PET-OMat-S (machine-learned potential) gives the (110) Hf4MnFe3 surface (P4/mmm, tetragonal) (6.6 Å slab) a surface formation energy of 2.12 J/m2.

r2SCAN+D3(BJ) gives Bi substituting for Te (site 2 of 2) in Mo2SSe2Te (Cm) (1 in 4) a ΔE_sub of 1.48 eV.

MS-B86bl gives the (100) SrScAs surface (P4/nmm, tetragonal) (14.9 Å slab) a work function Φ of 3.05 eV.

r2SCAN predicts that the (100) surface of Y2RuF2 (I4/mmm) (3.5 Å film) (remark: doubtful) has a work function Φ of 2.66 eV.

r2SCAN+rVV10 predicts that the (10-10) surface of FeCo3Pd2 (P-3m1) (4.5 Å film) has a magnetic moment of 1.59 μB per atom.

PBEsol predicts that the (110) IrIn3 surface (Pnma, orthorhombic) (11.1 Å slab) has a density of states N(E) averaged over approximately E_F ± 0.2 eV of 0.414 states/eV per atom.

HSEsol gives the (0001) Co4Ni3 surface (P6_3/m, hexagonal) (4.0 Å slab) a magnetic moment of 1.57 μB per atom.

PBEsol+DMFT predicts that the (110) Ru2CoNi2Al5 surface (P4/mmm, tetragonal) (6.2 Å slab) has a theoretical VBM–CBM gap of 0.00 eV.